Compound; System; Theory; ¹⁷O quadrupolar coupling constant C_Q [MHz]; Atomic spin population (Voronoi partitioning) [electrons]
monoclinic HfO₂; complex of a substitutional tungsten impurity at the hafnium site and a substitutional magnesium impurity at the hafnium site, charge -1, spin 1/2, about C1 symmetry, nucleus: O with 1 W at 1.86 Å, 1 Hf at 2.09 Å and 1 Mg at 2.30 Å, 1.86 Å from the atom with the most spin; r2SCAN on HSE06 geometries; -2.47; 0.027
α-Al₂O₃; substitutional gold impurity at the aluminum site, charge -1, spin 1/2, about C1 symmetry, nucleus: O with 3 Al at 1.77 to 1.88 Å and 1 Au at 2.15 Å, 2.15 Å from the atom with the most spin; r2SCAN on HSE06 geometries; 1.98; -0.006